Calculated properties

- intermetallic LaIn, (110) film, ~14 Å thick, outermost In replaced by Cd: PBEsol work function Φ 3.13 eV
- trigonal titanium gallium carbide Ti$_{10}$Ga$_6$C (space group P$\bar{3}$1m): HSE06 bulk modulus B$_0$ 137 GPa
- monoclinic CoPS (space group P2$_1$/c), (0 1 0)-oriented surface, 10.7 Å thick: PBEsol electron affinity 4.92 eV
- monoclinic CdMgSSe (space group Cm), (0 1 0)-oriented surface, 6.3 Å thick: PET-OMAD-S (machine-learned potential) E$_{surf}$ 0.44 J m⁻²
- CrScNa2Se4 (space group P2/m, monoclinic), Cd_Cr, substitution level 1/4: r2SCAN+rVV10 (remark: doubtful: the moment doesn't fit the electron count, so bands are partly filled on this k-mesh) total magnetization of the cell 8.444 Bohr magnetons, maximum atom-resolved spin moment 3.080 Bohr magnetons
- orthorhombic cesium potassium bromide CsK$_2$Br$_3$ (space group Immm), (0 1 0)-oriented surface, 6.9 Å thick: PBEsol electron affinity 1.44 eV
- monoclinic VMn$_2$PO$_7$ (space group Cm): optPBE-vdW calculated width of the largest electronic gap close to E$_F$ 0.689 eV, calculated energy separation between the highest filled and lowest empty states 0.689 eV
- monoclinic Ge$_2$SnCl$_8$ (space group C2/m): rev-vdW-DF2 calculated band gap 1.72 eV